Computed values

* Pd-Pt-Sn compound Pd2PtSn2 (Cmc2_1): PET-OMat-S (machine-learned potential) Voigt–Reuss–Hill shear modulus 33.96 GPa, VRH Young's modulus 93.34 GPa, Poisson's ratio (Voigt–Reuss–Hill average) 0.374, speed of sound (longitudinal, polycrystalline) 3.787 km s⁻¹, transverse wave speed cT in a polycrystalline solid 1.697 km s⁻¹, elastic Debye temperature θD 216.7 K
* Hg2TeBr3 (P2_1/c), indium-on-mercury substitution (4-fold site), 6.25% In-doped: PBEsol+D3 total spin magnetic moment of the cell 1 μ_B, maximum local spin moment 0.179 μ_B